When SrTiO₃(110) (Pm-3m) on top of BiFeO₃(11-20) (R3c) is calculated with r2SCAN+rVV10, the interfacial work of separation is 2.69 J/m², the minimum atom–atom distance between film and substrate is 1.91 Å and the interface dipole barrier is -0.474 eV.
When Cd(0001) (P6₃/mmc) on top of Ga(100) (Cmce) is calculated with r2SCAN+rVV10, the interfacial work of separation is 1.04 J/m², the minimum atom–atom distance between film and substrate is 2.81 Å and the Φ(Cd) − Φ(Ga) is -0.538 eV.
When P63mc InN(11-20) on F-43m GaAs(110) is calculated with r2SCAN+rVV10, the interfacial work of separation is 1.09 J/m², the minimum atom–atom distance between film and substrate is 1.93 Å and the interface dipole barrier is -0.167 eV.
When BiAlO₃(11-20) (R3c) on top of CsHgF₃(110) (Pm-3m) is calculated with r2SCAN+rVV10, the interfacial work of separation is 1.26 J/m², the minimum atom–atom distance between film and substrate is 1.75 Å and the interface dipole barrier is 0.644 eV.
When NbN(10-12) (P-6m2) on top of Cu₂ZnSnSe₄(001) (I-4), lattice match 4 is calculated with r2SCAN+rVV10 (remark: this method failed a lab check: work of separation), the interfacial work of separation is 3.16 J/m².
We ran r2SCAN+rVV10 on LaSF(001) (P4/nmm) on top of KDyS₂(0001) (R-3m) and found that its interfacial work of separation is 0.253 J/m², its minimum atom–atom distance between film and substrate is 3.21 Å and its interface dipole barrier is 2.19 eV.
When Li(110) (Im-3m) on top of MnAl(101) (P4/mmm) is calculated with r2SCAN+rVV10, the interfacial work of separation is 1.87 J/m², the minimum atom–atom distance between film and substrate is 2.53 Å and the Φ(Li) − Φ(MnAl) is -1.40 eV.
We ran r2SCAN+rVV10 on NbSi₂(0001) (P6₂22) on top of Cu(111) (Fm-3m), lattice match 2 and found that its interfacial work of separation is 3.12 J/m², its minimum atom–atom distance between film and substrate is 2.32 Å and its Φ(NbSi₂) − Φ(Cu) is -1.05 eV.
We ran r2SCAN+rVV10 on Ca₂SnO₄(101) (Pbam) on top of CdO(100) (Fm-3m) and found that its interfacial work of separation is 1.11 J/m², its minimum atom–atom distance between film and substrate is 2.21 Å and its interface dipole barrier is -0.374 eV.
When CaWO₄(112) (I4₁/a) on top of In₂Se₃(10-10) (P6₁) is calculated with r2SCAN+rVV10, the interfacial work of separation is 0.531 J/m², the minimum atom–atom distance between film and substrate is 2.16 Å and the interface dipole barrier is -0.302 eV.
When ZrPtGe(100) (Pnma) on top of Ag₂ZnSnS₄(110) (I-42m), lattice match 2 is calculated with r2SCAN+rVV10 (remark: this method failed a lab check: work of separation), the interfacial work of separation is 3.08 J/m².
When TiSi₂(010) (Cmcm) on top of BaMg₂Bi₂(0001) (P-3m1) is calculated with r2SCAN+rVV10 (remark: this method failed a lab check: work of separation), the interfacial work of separation is 1.32 J/m².
When Pnnm OsAs2(001) on I-42d CuInS2(101) is calculated with r2SCAN+rVV10, the interfacial work of separation is 1.47 J/m², the minimum atom–atom distance between film and substrate is 2.24 Å and the interface dipole barrier is -0.424 eV.
When P63/mmc Pt2Si3(0001) on P63/mmc Cr2AlC(0001) is calculated with r2SCAN+rVV10, the interfacial work of separation is 4.39 J/m², the minimum atom–atom distance between film and substrate is 2.24 Å and the Φ(Pt₂Si₃) − Φ(Cr₂AlC) is -0.568 eV.
We ran r2SCAN+rVV10 on CaF₂(111) (Fm-3m) on top of MoS₂(0001) (R3m) and found that its interfacial work of separation is 0.248 J/m², its minimum atom–atom distance between film and substrate is 3.08 Å and its interface dipole barrier is 0.127 eV.
When I4/mcm Ni2B(110) on Fm-3m TiC(100) is calculated with r2SCAN+rVV10, the interfacial work of separation is 3.47 J/m², the minimum atom–atom distance between film and substrate is 1.97 Å and the Φ(Ni₂B) − Φ(TiC) is 0.0696 eV.